Simulation summary

* short-circuited metal-ferroelectric-metal capacitor of P4mm BaTiO3(001) with SrO-terminated SrRuO3(001) as the metal, 25 cation planes thick, ending in TiO2, cubic perovskite SrRuO3 strained to fit the film, abrupt single-domain model, planes counted from the interface that the polarization points away from: r2SCAN+rVV10 (remark: not checked against measurements) density of states at the Fermi level in cation plane 13 2.4e-08 per eV per cation, density of states at the Fermi level in cation plane 14 1.4e-09 per eV per cation, density of states at the Fermi level in cation plane 15 1.3e-07 per eV per cation, density of states at the Fermi level in cation plane 16 8.8e-09 per eV per cation, density of states at the Fermi level in cation plane 17 1.6e-06 per eV per cation, density of states at the Fermi level in cation plane 18 1.3e-07 per eV per cation
* alpha-Al2O3 [R-3c], Si on Al's site next to a vacancy of Al, charge 0, spin 1, about C1 symmetry, nucleus: Al with 6 O at 1.84 to 1.99 Å, 1.87 Å from the atom with the most spin, mean of 2 alike: r2SCAN on HSE06 geometries quadrupole coupling eQVzz/h of ²⁷Al -1.63 MHz, net spin on the atom (in its Voronoi cell) -0.005 electrons